Computed values

- tetragonal Cs2TlCl5 (#107): PET-OMat-S (machine-learned potential) min. optical phonon freq. at Γ (imag. as negative) 12.12 1/cm
- Zr2S (P63/mmc), at 7.5 GPa: OFR2 electronic density of states near the Fermi level (within about 0.2 eV) 0.418 states/eV per atom
- cubic CrRh (#221): MACE-MPA-0 (machine-learned potential) structural energy difference relative to the Pmma form 172.7 meV per atom
- tetragonal TiPtAl2 (#123): MS-PBEl cell volume per atom 15 Å³/atom
- CIN (P4/nmm): HSE06+D3 (remark: doubtful) hole effective mass (harmonic mean over directions) 1.834 mₑ
- KMg4As3 (R-3m): DFT-HSE06 D_calc 2.980 g/cc, avg. NN distance r_NN 2.702 Å, a 4.401 Å, c-axis length 35.99 Å, mean first-shell distance at the As site 2.722 Å
- Si2SSe3 (C2/m), C2/m order with 50% unlike pairs: DFT (LDA) (remark: doubtful) hole effective mass (harmonic mean over directions) 1.734 mₑ
- monoclinic In3AlN3As (#6), -1.2% biaxial strain in the (100) plane: DFT-r2SCAN energy relative to the unstrained structure 3.816 meV per atom, average in-plane normal stress (+ tensile, − compressive) -2.908 GPa
- Sr3N2 (C2/m), +1.5% uniaxial strain along [100]: DFT-r2SCAN hole effective mass (harmonic mean over directions) 1.458 mₑ, energy relative to the unstrained structure 0.515 meV per atom, uniaxial stress σ (positive in tension) 0.555 GPa
- orthorhombic BeHgZn3Te5 (#44): DFT-HSE06 calculated VBM–CBM gap 1.9 eV
- trigonal Ru6PtNi2 (#164): PET-OMat-S (machine-learned potential) Voigt–Reuss–Hill shear modulus 129.9 GPa, Hill Young's modulus E_H 332.5 GPa, elastic stiffness coefficient c11 472.6 GPa, elastic stiffness coefficient c12 178.7 GPa, elastic stiffness coefficient c13 126.7 GPa, elastic stiffness coefficient c33 463.2 GPa
- trigonal Ca2PdAu3Al2 (#156): DFT-r2SCAN heat of formation -0.7 eV atom⁻¹
- LiInGeS4 (I-4): DFT-HSE06 electron band mass 0.37 mₑ
- hexagonal EuMg5 (#191): SevenNet-l3i5 (machine-learned potential) heat of formation 0.0 eV atom⁻¹
- In3TiCu2O6 (C2/m): DFT-HSE06 (remark: doubtful) cell volume per atom 14 Å³/atom
- CoIr3 (Pm-3m): PBEsol+DMFT largest long-lived d-shell local moment in the paramagnetic state 0.387 μB, maximum instantaneous local moment of a d shell 1.526 μB, quasi-particle mass in units of the bare band mass 1.207